Computed values

Crystal & System & Functional & Remark & Lower limit of log10 of the uptake-rate ratio Ru(0001)/HfO$_{2}$ at 150 °C & Upper estimate of log10 of the uptake rate on Ru(0001) relative to HfO$_{2}$ at 150 °C \\
\hline
pristine Ru(0001) compared to a-HfO$_{2}$ with a surface OH density of 6.7 per nm² & initial uptake of (cyclopentadienyl)tris(dimethylamido)hafnium after the inhibitor 1,3-dimethylimidazol-2-ylidene (100 Pa; a full layer wherever it stays), precursor at 10 Pa & transition-state theory on rev-vdW-DF2//r2SCAN+rVV10 (no better than guessing on published processes) & this method missed its lab check on sticking probabilities; first steps on ideal surfaces, not a film's selectivity; one patch of a glass that a learned potential made; the limits are for a further step that takes 1 s or no time; this approach missed its lab check on selectivity; uptake on Ru(0001) may be too low & -49.3 & -45.5 \\